gaseous SiCl3(StBu), name: (tert-butanethiolato)trichlorosilane
functional: binary-encounter-Bethe (BEB) theory on Hartree-Fock orbitals with an ωB97M-V threshold
remark: not checked against measurements
10 eV total electron ionisation (EI) cross-section: 0.108 Å²
12 eV total electron ionisation (EI) cross-section: 0.520 Å²
15 eV total electron ionisation (EI) cross-section: 2.57 Å²
20 eV total electron ionisation (EI) cross-section: 8.29 Å²
30 eV total electron ionisation (EI) cross-section: 16.6 Å²
50 eV total electron ionisation (EI) cross-section: 23.5 Å²

gaseous Si(OH)3, name: trihydroxosilicon
functional: binary-encounter-Bethe (BEB) theory on Hartree-Fock orbitals with an ωB97M-V threshold
remark: not checked against measurements
10 eV total electron ionisation (EI) cross-section: 0.217 Å²
12 eV total electron ionisation (EI) cross-section: 0.430 Å²
15 eV total electron ionisation (EI) cross-section: 0.768 Å²
20 eV total electron ionisation (EI) cross-section: 2.11 Å²
30 eV total electron ionisation (EI) cross-section: 4.55 Å²
50 eV total electron ionisation (EI) cross-section: 6.87 Å²

gaseous TaCl4(NEtMe), name: tetrachloro(ethylmethylamido)tantalum
functional: binary-encounter-Bethe (BEB) theory on Hartree-Fock orbitals with an ωB97M-V threshold
remark: not checked against measurements; Hartree-Fock's electronic state may differ from DFT's
10 eV total electron ionisation (EI) cross-section: 0.0375 Å²
12 eV total electron ionisation (EI) cross-section: 0.353 Å²
15 eV total electron ionisation (EI) cross-section: 2.45 Å²
20 eV total electron ionisation (EI) cross-section: 8.30 Å²
30 eV total electron ionisation (EI) cross-section: 16.6 Å²
50 eV total electron ionisation (EI) cross-section: 23.7 Å²

gaseous WF3Cl2, name: dichlorotrifluorotungsten
functional: binary-encounter-Bethe (BEB) theory on Hartree-Fock orbitals with an ωB97M-V threshold
remark: not checked against measurements; Hartree-Fock's electronic state may differ from DFT's
10 eV total electron ionisation (EI) cross-section: 0.0338 Å²
12 eV total electron ionisation (EI) cross-section: 0.156 Å²
15 eV total electron ionisation (EI) cross-section: 0.671 Å²
20 eV total electron ionisation (EI) cross-section: 2.62 Å²
30 eV total electron ionisation (EI) cross-section: 6.42 Å²
50 eV total electron ionisation (EI) cross-section: 10.1 Å²